Calculated properties

compound	space group	functional	formation energy per atom [eV/atom]
Y2CO	R-3m	DFT (r2SCAN)	-1.95